Computed values

Calculations on TeSe3O in P1 with AMSET without the carriers' screening of phonons (r2SCAN's bands fitted to HSE06's, with spin-orbit coupling) yield a share of polar phonons in the pure crystal's scattering of holes at 900 K of 82 %, a ratio of the best axis's peak power factor with holes at 900 K by AMSET to the worst axis's at that doping of 4.0, a peak power factor with holes at 900 K by AMSET along the best axis of 5.0 μW/(cm K²), a conductivity with 10¹⁹ holes per cm³ at 900 K by AMSET of 4 S/cm and a mobility with 10¹⁹ holes per cm³ at 900 K by AMSET of 3 cm²/(V s).